First-principles data

- monoclinic zirconia in P2$_{1}$/c, No. 14, pair made of a lanthanum-for-zirconium substitution and a lanthanum-for-zirconium substitution, charge -1, spin 1/2, about C1 symmetry, nucleus: O with 3 Zr at 2.06 to 2.15 Å, 2.56 Å from the atom with the most spin: PBEsol on HSE06 geometries (remark: this charge is never the stable one; the sign means little, as η is near 1) ¹⁷O quadrupole coupling constant 1.27 MHz